AuCuPtSc (No. 47), lattice fixed to that of ScPtNiCu by rMS-RPBEl -> electronic density of states near the Fermi level (within about 0.2 eV) 0.557 states/eV per atom, average electron speed at the Fermi level 3.971 10⁵ m/s
As$_2$Ni$_2$Yb (No. 139), +1% (100) biaxial strain by MS-B86bl -> electronic density of states near the Fermi level (within about 0.2 eV) 0.470 states/eV per atom, strain energy 1.975 meV per atom, mean in-plane normal stress in the tension-positive convention 2.173 GPa
NiFe2Se4 (C2/m) by DFT-r2SCAN (remark: doubtful) -> electronic density of states near the Fermi level (within about 0.2 eV) 0.591 states/eV per atom, spin polarisation near the Fermi level 14.19 %, largest local magnetic moment (spin contribution) 3.063 μ_B
C$_4$LuMn$_4$Sc (No. 22), +3.6% (001) biaxial strain by DFT-r2SCAN -> electronic density of states near the Fermi level (within about 0.2 eV) 0.767 states/eV per atom, strain energy 33.54 meV per atom, mean in-plane normal stress in the tension-positive convention 13.43 GPa